First-principles data

Within PBE0-D3(BJ), the gas-phase reaction P(SiMe3)3 → P(SiMe3)2 + SiMe3 is found to have a P-Si bond distance to the departing ligand in the reactant complex of 2.252 Å, a total WMBO to the leaving ligand of 0.94, a relaxed force constant of the breaking bond of 182 N/m, a Bader fragment charge of the leaving ligand before dissociation of 0.60 e and an unrelaxed electronic dissociation energy of 336 kJ mol⁻¹.